We ran a collision-limit estimate on ωB97M(2)//PBE0-D3(BJ) on the gas-phase reaction [In(OSiMe3)3]2 → 2 In(OSiMe3)3 (remark: not checked against measurements) and found that its log10 of an upper bound on the high-pressure rate constant in s⁻¹ (200 °C) is -6.1, its log10 of an upper bound on the high-pressure rate constant in s⁻¹ (300 °C) is -1.1 and its log10 of an upper bound on the high-pressure rate constant in s⁻¹ (400 °C) is 2.4.